Calculated properties

Formula; Space group; Theory; Remark; Directional harmonic mean hole mass ⟨1/m_h*⟩⁻¹ [m_e]
ordered Ge0.5Si0.5O2; I-4; DFT-PBEsol; doubtful; 5.428